Calculated properties

indium gallium zinc oxide InGaZnO4 [P2/m, #10], defect pair of lithium at the zinc position and tungsten at the indium position, Ga and Zn arranged in rows, +2 charge state, 6-fold oxygen-coordinated In site, bond lengths 2.15 to 2.21 Å by DFT (r2SCAN) (remark: such values missed their lab check) -> initial-state O 1s binding-energy shift from the perfect crystal (one atom 0.9 Å from the defect's centre) 1.49 eV, initial-state O 1s binding-energy shift from the perfect crystal (one atom 2.0 Å from the defect's centre) -0.06 eV, initial-state O 1s binding-energy shift from the perfect crystal (one atom 2.4 Å from the defect's centre, the lower in value of 2 sorts there) 0.97 eV, initial-state O 1s binding-energy shift from the perfect crystal (one atom 2.4 Å from the defect's centre, the higher in value of 2 sorts there) 1.22 eV, initial-state O 1s binding-energy shift from the perfect crystal (one atom 2.8 Å from the defect's centre) -0.04 eV, initial-state O 1s binding-energy shift from the perfect crystal (one atom 3.1 Å from the defect's centre, the 3rd highest in value of 3 sorts there) -0.10 eV
α-Al2O3 [R-3c], Si on Al's site next to interstitial H, charge 0 by DFT (r2SCAN) (remark: such values missed their lab check) -> initial-state O 1s binding-energy shift from the perfect crystal (one atom 1.9 Å from the defect's centre, the lower in value of 2 sorts there) 0.09 eV, initial-state O 1s binding-energy shift from the perfect crystal (one atom 1.9 Å from the defect's centre, the higher in value of 2 sorts there) 0.17 eV, initial-state O 1s binding-energy shift from the perfect crystal (one atom 2.1 Å from the defect's centre) -1.89 eV, initial-state O 1s binding-energy shift from the perfect crystal (one atom 2.2 Å from the defect's centre) 0.48 eV, initial-state O 1s binding-energy shift from the perfect crystal (one atom 2.3 Å from the defect's centre) 0.53 eV, initial-state O 1s binding-energy shift from the perfect crystal (one atom 2.4 Å from the defect's centre) 0.93 eV
alpha-quartz SiO2 [P3221], Al on Si's site next to Mg on Si's site, charge -1 by DFT (r2SCAN) (remark: such values missed their lab check) -> initial-state O 1s binding-energy shift from the perfect crystal (one atom 3.1 Å from the defect's centre) -2.73 eV, initial-state Si 2p binding-energy shift from the perfect crystal (one atom 3.5 Å from the defect's centre) -1.19 eV, initial-state O 1s binding-energy shift from the perfect crystal (one atom 3.5 Å from the defect's centre) -0.40 eV, initial-state Si 2p binding-energy shift from the perfect crystal (one atom 3.8 Å from the defect's centre) -0.88 eV, initial-state Si 2p binding-energy shift from the perfect crystal (one atom 3.9 Å from the defect's centre, the lower in value of 2 sorts there) -1.63 eV, initial-state Si 2p binding-energy shift from the perfect crystal (one atom 3.9 Å from the defect's centre, the higher in value of 2 sorts there) -1.10 eV
monoclinic ZrO2 [P21/c], Rh on Zr's site, charge -1 by DFT (r2SCAN) (remark: such values missed their lab check) -> initial-state O 1s binding-energy shift from the perfect crystal (one atom 2.0 Å from the defect's centre, the lower in value of 2 sorts there) 0.14 eV, initial-state O 1s binding-energy shift from the perfect crystal (one atom 2.0 Å from the defect's centre, the higher in value of 2 sorts there) 0.34 eV, initial-state O 1s binding-energy shift from the perfect crystal (one atom 2.1 Å from the defect's centre, the lower in value of 2 sorts there) -0.11 eV, initial-state O 1s binding-energy shift from the perfect crystal (one atom 2.1 Å from the defect's centre, the higher in value of 2 sorts there) 0.13 eV, initial-state O 1s binding-energy shift from the perfect crystal (one atom 2.2 Å from the defect's centre, the lower in value of 2 sorts there) -0.29 eV, initial-state O 1s binding-energy shift from the perfect crystal (one atom 2.2 Å from the defect's centre, the higher in value of 2 sorts there) -0.17 eV
beta-Ga2O3, defect pair of fluorine at the oxygen position and the hydrogen interstitial, q = 0, 3-fold coordinated O site, host O–Ga bond lengths 1.84–1.94 Å by DFT (r2SCAN) (remark: such values missed their lab check) -> initial-state O 1s binding-energy shift from the perfect crystal (one atom 2.6 Å from the defect's centre, the lower in value of 2 sorts there) -0.60 eV, initial-state O 1s binding-energy shift from the perfect crystal (mean over 2 atoms 2.6 Å from the defect's centre, the higher in value of 2 sorts there) -0.17 eV, initial-state O 1s binding-energy shift from the perfect crystal (one atom 2.8 Å from the defect's centre) -0.21 eV, initial-state O 1s binding-energy shift from the perfect crystal (one atom 2.9 Å from the defect's centre, the lower in value of 2 sorts there) 0.07 eV, initial-state O 1s binding-energy shift from the perfect crystal (one atom 2.9 Å from the defect's centre, the higher in value of 2 sorts there) 0.25 eV, initial-state O 1s binding-energy shift from the perfect crystal (one atom 3.3 Å from the defect's centre) 0.23 eV
monoclinic HfO2 [P21/c, #14], carbon interstitial, defect charge of +2 by DFT (r2SCAN) (remark: such values missed their lab check) -> initial-state O 1s binding-energy shift from the perfect crystal (one atom 4.4 Å from the defect's centre) 0.73 eV
HfZrO4 [Pc], vacancy of O next to a vacancy of O, polar orthorhombic phase, Hf and Zr in alternate (001) planes, charge 0, on the O site with 2 Hf at 2.12 to 2.24 Å and 2 Zr at 2.15 to 2.26 Å by DFT (r2SCAN) (remark: such values missed their lab check) -> initial-state O 1s binding-energy shift from the perfect crystal (one atom 2.3 Å from the defect's centre) 0.15 eV, initial-state O 1s binding-energy shift from the perfect crystal (one atom 2.7 Å from the defect's centre, the lower in value of 2 sorts there) 0.05 eV, initial-state O 1s binding-energy shift from the perfect crystal (one atom 2.7 Å from the defect's centre, the higher in value of 2 sorts there) 0.19 eV, initial-state O 1s binding-energy shift from the perfect crystal (one atom 2.9 Å from the defect's centre, the lower in value of 2 sorts there) 0.09 eV, initial-state O 1s binding-energy shift from the perfect crystal (one atom 2.9 Å from the defect's centre, the higher in value of 2 sorts there) 0.17 eV, initial-state O 1s binding-energy shift from the perfect crystal (one atom 3.0 Å from the defect's centre) 0.10 eV
bixbyite In2O3 [Ia-3], Br on O's site, charge +1 by DFT (r2SCAN) (remark: such values missed their lab check) -> initial-state O 1s binding-energy shift from the perfect crystal (one atom 2.7 Å from the defect's centre) 0.18 eV, initial-state O 1s binding-energy shift from the perfect crystal (one atom 2.9 Å from the defect's centre) 0.44 eV, initial-state O 1s binding-energy shift from the perfect crystal (mean over 2 atoms 3.0 Å from the defect's centre) 0.45 eV, initial-state O 1s binding-energy shift from the perfect crystal (one atom 3.1 Å from the defect's centre, the 3rd highest in value of 3 sorts there) 0.28 eV, initial-state O 1s binding-energy shift from the perfect crystal (one atom 3.1 Å from the defect's centre, the 2nd highest in value of 3 sorts there) 0.38 eV, initial-state O 1s binding-energy shift from the perfect crystal (one atom 3.1 Å from the defect's centre, the highest in value of 3 sorts there) 0.54 eV
cassiterite (SnO2), defect pair of antimony at the tin position and zinc at the tin position, defect charge of -1 by DFT (r2SCAN) (remark: such values missed their lab check) -> initial-state O 1s binding-energy shift from the perfect crystal (mean over 2 atoms 1.3 Å from the defect's centre) -0.62 eV, initial-state O 1s binding-energy shift from the perfect crystal (mean over 2 atoms 2.6 Å from the defect's centre, the lower in value of 2 sorts there) -1.00 eV, initial-state O 1s binding-energy shift from the perfect crystal (mean over 2 atoms 2.6 Å from the defect's centre, the higher in value of 2 sorts there) 0.03 eV, initial-state O 1s binding-energy shift from the perfect crystal (mean over 2 atoms 3.4 Å from the defect's centre) 0.14 eV, initial-state O 1s binding-energy shift from the perfect crystal (mean over 2 atoms 3.5 Å from the defect's centre) -1.20 eV, initial-state O 1s binding-energy shift from the perfect crystal (mean over 2 atoms 3.9 Å from the defect's centre) -0.34 eV